CaAg2SnBr6 (R-3) was studied in r2SCAN+rVV10, where its V/N equals 29.8 Å³ per atom.
Within r2SCAN with spin–orbit coupling, Ba3Ir(CN)3 (P63/m) is found to have a valence-band spin splitting of 0.00 meV, a valence-band spin-splitting strength α_v of 0.00 eV Å, a conduction band spin-splitting energy of 0.00 meV and a conduction band spin splitting parameter α_c of 0.00 eV Å.
The Mössbauer hyperfine parameters of 189Os in Na2RuOsO6 (P21/c) was studied in r²SCAN, where its Os isomer shift relative to a ¹⁸⁹Ir source equals -0.34 mm/s.
Within r²SCAN, Ca2CoRh2Ir2B4 (Fmmm) is found to have a colour parameter L* of 77, a redness (a*) of 0.00, a yellowness (b*) of 6 and a CIELAB chroma C* of 6.
Ba2LaOsO6 (C2/m) was studied in r²SCAN, where its electron effective mass m* parallel to the reciprocal axis a* equals 0.63 m_e, its effective electron mass in the c direction equals 1.2 m_e and its electron m* (∥ b) equals 1.2 m_e.
Na3SbO4 (P2/c) was studied in HSE, where its computed minimum direct energy gap equals 4.15 eV, its computed band gap with SOC equals 4.16 eV and its computed spin-orbit-corrected direct band-gap energy equals 4.16 eV.
BaNb2O3(AsO4)2 (R-3m) was studied in r²SCAN, where its valence-band separation E_v1 − E_v2 equals 0.00 eV.
Within r2SCAN+rVV10, Y2Sb (I4/mmm) is found to have a V/N of 27.9 Å³ per atom.
BaCu3O4 (Cmmm) was studied in r²SCAN, where its electron effective mass along a equals 0.38 m_e and its electron m* (∥ b) equals 4.9 m_e.
Ba5Ge2Bi (I4/mcm) was studied in r²SCAN, where its per-atom electron population of the occupied Ba(5p) states equals 6.0, its barycentre of the filled part of the Ba 5p band referenced to the Fermi energy equals -14.44 eV, its per-atom electron population of the occupied Ge(4s) states equals 1.7, its barycentre of the filled part of the Ge 4s band referenced to the Fermi energy equals -7.67 eV, its per-atom electron population of the occupied Ge(4p) states equals 4.0 and its barycentre of the filled part of the Ge 4p band referenced to the Fermi energy equals -1.47 eV.
Within r2SCAN+rVV10, LaCuTe2 (P21/c) is found to have a hole effective mass along a direction 10° from [101] of 0.19 m_e, a hole effective mass along a direction 13° from [10−1] of 0.76 m_e and a b-axis hole mass m_h,b of 1.0 m_e.
Within r²SCAN, Sr4Pd5PtP6 (Immm) is found to have a reflectance at a wavelength of 450 nm of 37 %, a reflectance at a wavelength of 550 nm of 35 %, a reflectance at a wavelength of 633 nm of 39 % and a reflectance at a wavelength of 650 nm of 40 %.